DFT results

WC run on tetragonal Y2ScInN (yttrium scandium indium nitride) [P4/mmm, tetragonal] finished: density of states within about 0.2 eV of the Fermi level = 0.439 states/eV per atom
r2SCAN+rVV10 run on tetragonal Ba-In-Au compound Ba6InAu [I4/mmm, tetragonal] finished: formation energy = -0.3 eV per atom